Computed values

We ran GGA-PBEsol on KAgTe (P-6m2) and found that its compression modulus is 28 GPa.